First-principles data

HfZr4NbN6 (space group Cm), +3% biaxial strain parallel to (001)
functional: optB86b-vdW
calculated energy gap: 0.00 eV

W2Se3Te (space group P3m1), P3m1 order with 6% unlike pairs
functional: rev-vdW-DF2
volume: 21.7 Å³/atom